Simulation summary

crystal & symmetry & theory & absorption cross section per unit volume of a small sphere in water from 400 to 700 nm [μm²/μm³] & absorption cross section per unit volume of a small sphere in water from 700 to 1350 nm [μm²/μm³] \\
\hline
AlTa4S8 & F-43m & r²SCAN & 6.4 & 3.8 \\
intermetallic Cu3Zn2 & R-3m, rhombohedral & r²SCAN & 20 & 1.6 \\